Simulation summary

Q: What does HSE06 give for Ge incorporated on the N sublattice in SrNbNO2 (Ima2, orthorhombic) (1-in-6 replacement) (remark: doubtful: it includes the strain energy of another functional's geometry)?
A: The substitution energy E_sub is 5.7 eV.

Q: What does r2SCAN give for BeHgS2 (Pmn2_1, orthorhombic)?
A: The conduction-band effective mass is 0.24 mₑ.

Q: What does r2SCAN give for Ga substituting for Ni (site 2 of 3) in Ba6Ni5O15 (R32) (1 in 5)?
A: The mean dopant-site bond length (CN = 6) is 2.043 Å and the change in cell volume per atom is 0.574 %.

Q: What does r2SCAN give for an ordered Hf0.5Ti1.5Ga(110) slab (Pmc2_1, orthorhombic) (9.5 Å thick)?
A: The work function φ is 3.4 eV.

Task: estimate the LDA result for a neutral As vacancy (site 2 of 6) in Ga3Al4PAs6 (Cm) (28-atom cell).
Answer: calculated widest gap in the density of states around E_F 0.420 eV and calculated electronic gap between occupied and empty levels 0.000 eV

Task: estimate the r2SCAN result for Si incorporated on the Ge sublattice in Y5Ge3C (P6_3/mcm, hexagonal) (1-in-12 replacement).
Answer: a-axis length 8.478 Å, c-axis lattice parameter 6.518 Å, mean dopant-site bond length (CN = 7) 3.030 Å and change in cell volume per atom -0.124 %

Q: What does TM give for a neutral Mg-on-Pt antisite defect in MgZr3Pt2PdAl2 (Cm, monoclinic) (periodic cell with 27 atoms)?
A: The electronic density of states near the Fermi level (within about 0.4 eV) is 0.560 states/eV per atom.

Q: What does HSE06 give for a TaPd(110) slab (P4/mmm, tetragonal) (9.8 Å thick)?
A: The calculated bandgap is 0.0 eV.